First-principles data

Within r2SCAN + SOC, Cs2U2O7 (C2/m) is found to have a hole-band spin splitting of 0.00 meV, a valence-band spin-splitting constant of 0.00 eV Å, a magnitude of the conduction-band spin splitting of 0.00 meV and a conduction-band spin-splitting coefficient α of 0.00 eV Å.

CdSnSbAs (I2$_{1}$2$_{1}$2$_{1}$) was studied in r2SCAN+rVV10, where its As 4p-band center vs. E$_{F}$ (occupied states) equals -2.79 eV.

Within r2SCAN meta-GGA, KCuO (I4/mmm) is found to have a m$_{h}$ (∥ ab) of 21 m0 and a m$_{h}$* along c of 3.4 m0.

Within r2SCAN+rVV10, TlBa$_{6}$I$_{5}$ (C2/m) is found to have a plasma frequency of 2.50 eV, an RMS Fermi velocity of 5.04 ×10⁵ m/s, a ρ·λ of 40.5 ×10⁻¹⁶ Ω m², a minimum unscreened plasma frequency of 2.33 eV, a maximum Drude plasma frequency of 2.58 eV and an electrical resistivity times electron mean free path (ρ·λ) for transport along the best axis of 37.8 ×10⁻¹⁶ Ω m².

CaHfZnSb3 (P21/m) was studied in r2SCAN+rVV10, where its per-atom electron population of the occupied Sb(5p) states equals 4.0 and its Sb 5p-band center vs. E$_{F}$ (occupied states) equals -2.37 eV.

LuBiO$_{2}$ (R-3m) was studied in r2SCAN meta-GGA, where its bulk modulus B$_{0}$ equals 121 GPa.

Within r2SCAN+rVV10, C$_{16}$H$_{22}$N$_{2}$O$_{20}$P$_{4}$Zn$_{3}$ (P-1) is found to have a per-atom electron population of the occupied N(2p) states of 3.4, a DOS-weighted average of E − E$_{VBM}$ over occupied N 2p states of -6.85 eV, a per-atom electron population of the occupied H(1s) states of 0.5, a DOS-weighted average of E − E$_{VBM}$ over occupied H 1s states of -6.27 eV, a per-atom electron population of the occupied Zn(3d) states of 10 and a DOS-weighted average of E − E$_{VBM}$ over occupied Zn 3d states of -4.00 eV.

Within r2SCAN meta-GGA, Ba$_{2}$SrIn (P4mm) is found to have a logarithmic derivative of the magnetic moment with respect to volume of -0.03 and an inverse volume compressibility of 14.5 GPa.

Within r2SCAN+rVV10, RbTl$_{2}$U$_{3}$S$_{8}$ (R3m) is found to have a μ$_{0M}$ of 0.13 T and a spin polarisation P(E$_{F}$) of 100 %.

Ta2NiSe6 (C2/m) was studied in r2SCAN+rVV10, where its plasma frequency equals 1.90 eV, its RMS Fermi velocity equals 4.04 ×10⁵ m/s, its ρ·λ equals 60.6 ×10⁻¹⁶ Ω m², its minimum unscreened plasma frequency equals 0.33 eV, its maximum Drude plasma frequency equals 3.13 eV and its electrical resistivity times electron mean free path (ρ·λ) for transport along the best axis equals 23.3 ×10⁻¹⁶ Ω m².

Within r2SCAN meta-GGA, PdCuZn (P21/m) is found to have a resistivity–mean free path product along the worst axis of 8.75 ×10⁻¹⁶ Ω m².

CaMg$_{6}$Zn$_{6}$ (P6/mmm) was studied in r2SCAN meta-GGA (remark: metallic, and in good metals electrons carry most of the heat), where its Pugh ratio (K/G) equals 1.55, its P-wave velocity V$_{P}$ equals 5.07 km/s, its speed of sound (transverse waves) equals 2.99 km/s, its Debye-averaged speed of sound equals 3.31 km/s, its θ$_{Debye}$ equals 372 K and its κ$_{L}$,min equals 0.88 W/m·K.

CaS$_{2}$O$_{7}$ (P-1) was studied in r2SCAN meta-GGA, where its average Ca Bader charge equals 1.71 e, its average S Bader charge equals 4.03 e and its average O Bader charge equals -1.40 e.

Sm$_{3}$Ru$_{2}$Ge$_{2}$ (Pbcm) was studied in r2SCAN meta-GGA, where its C$_{44}$ equals 50.8 GPa, its C$_{55}$ equals 56.0 GPa and its C$_{66}$ equals 37.0 GPa.

Within r2SCAN+U, HoMnTeO$_{6}$ (C2/c) is found to have an effective mass of holes at 4° to the a-axis of 5.9 m0.

Na$_{2}$BaSnTe$_{4}$ (I-42m) was studied in r2SCAN+rVV10, where its mean Bader atomic volume of sodium equals 11.0 Å3, its mean Bader atomic volume of barium equals 28.6 Å3, its mean Bader atomic volume of tin equals 23.6 Å3 and its mean Bader atomic volume of tellurium equals 48.1 Å3.

HfNiGa (P-62c) was studied in r2SCAN meta-GGA, where its volume per atom equals 15.2 Å³/atom.

In$_{14}$BiSb (Amm2) was studied in r2SCAN meta-GGA, where its electric field gradient (EFG) V$_{zz}$ at bismuth nuclei equals 38.2 ×10²¹ V/m², its asymmetry parameter η of the Bi EFG tensor equals 0.53, its magnitude of C$_{Q}$(Bi) equals 390 MHz, its highest NQR transition frequency for Bi equals 63.5 MHz, its electric field gradient (EFG) V$_{zz}$ at antimony nuclei equals 11.9 ×10²¹ V/m² and its asymmetry parameter η of the Sb EFG tensor equals 0.45.

Within r2SCAN meta-GGA, Ti$_{6}$PtSb$_{2}$ (P-62m) is found to have a mean Bader atomic volume of titanium of 12.6 Å3, a mean Bader atomic volume of platinum of 28.0 Å3 and a mean Bader atomic volume of antimony of 29.6 Å3.

TiNb$_{2}$Ga (P4/mmm) was studied in r2SCAN meta-GGA, where its resistivity–mean free path product along the worst axis equals 13.7 ×10⁻¹⁶ Ω m².

C$_{10}$H$_{7}$Br$_{5}$O (P-1) was studied in r2SCAN+rVV10 shifted to the HSE06 gap, where its refractive index at 589 nm approximately along c* equals 1.70, its n(589 nm) at 15° from the a axis equals 1.96 and its n(589 nm) at 11° from the b axis equals 2.04.

Within r2SCAN+rVV10, the 119Sn Mössbauer parameters of AgSn$_{2}$TeSe$_{2}$ (Cmc2$_{1}$) is found to have a Sn Mössbauer shift δ (w.r.t. CaSnO$_{3}$ or SnO$_{2}$) of 2.97 mm/s, an electric quadrupole splitting at the tin nucleus of 0.47 mm/s, an electric field gradient (EFG) V$_{zz}$ at tin nuclei of -5.45 ×10²¹ V/m² and an asymmetry parameter η of the Sn EFG tensor of 0.43.

Within r2SCAN meta-GGA, LiCrN$_{2}$ (Pna2$_{1}$) is found to have a per-atom electron population of the occupied Cr(3d) states of 4.2, a Cr 3d-band center vs. E$_{F}$ (occupied states) of -4.01 eV, a per-atom electron population of the occupied N(2p) states of 4.1 and a N 2p-band center vs. E$_{F}$ (occupied states) of -3.79 eV.

Within r2SCAN shifted to the HSE06 gap, LiGd(CN$_{2}$)$_{2}$ (P2$_{1}$/m) is found to have a static refractive index n(0) of 2.05, an optical permittivity ε$_{opt}$ of 4.20, a refractive index n (λ = 589 nm) of 2.10, a birefringence Δn at long wavelengths of 0.457, a Δn at 589 nm of 0.500 and an Abbe number of 27.